{"formula": "tetragonal TiTaMo₂", "sg": "No. 123", "case": "Nb at the Ta position, on 1 of 8 sublattice sites", "xc": "r²SCAN", "ΔE_sub [eV]": 0.1}
{"formula": "monoclinic ordered Sc₀.₅In₀.₅N", "sg": "No. 6", "case": "Ga at the In position (site 1 of 3), on 1 of 6 sublattice sites", "xc": "PET-OMat-S (machine-learned potential)", "ΔE_sub [eV]": -0.4}
{"formula": "monoclinic Zn₃Al₂Sn₃N₈", "sg": "No. 6", "case": "Ge at the Sn position (site 1 of 3), on 1 of 6 sublattice sites", "xc": "r²SCAN+SOC", "remark": "doubtful: it includes the strain energy of another functional's geometry", "ΔE_sub [eV]": -1.0}
{"formula": "tetragonal Fe₆GaSi", "sg": "No. 123", "case": "In at the Ga position, on 1 of 4 sublattice sites", "xc": "PBEsol", "ΔE_sub [eV]": 1.5}
{"formula": "MnCo2", "sg": "Fd-3m", "case": "Cr substituting for Mn, 1 in 8", "xc": "PBEsol", "ΔE_sub [eV]": 0.7}
{"formula": "tetragonal Sr₂CaCu₂", "sg": "No. 127", "case": "Cd at the Ca position, on 1 of 6 sublattice sites", "xc": "HSE06", "ΔE_sub [eV]": -0.3}
{"formula": "Li2O", "sg": "Fm-3m", "case": "Ag substituting for Li, 1 in 32", "xc": "PBEsol", "ΔE_sub [eV]": 4.0}
{"formula": "orthorhombic copper zinc silicon selenide", "sg": "No. 31", "case": "As at the Cu position, on 1 of 8 sublattice sites", "xc": "HSE06", "remark": "doubtful: it includes the strain energy of another functional's geometry", "ΔE_sub [eV]": 2.8}